{"compound": "Sr2TiNbO6", "space_group": "Fm-3m", "method": "DFT (PBE)", "remark": "doubtful: the cell and its end members may not have kept one structure", "ΔE_mix vs. Pm3̄m SrNbO₃ and Pm3̄m SrTiO₃ [meV per atom]": -24.03}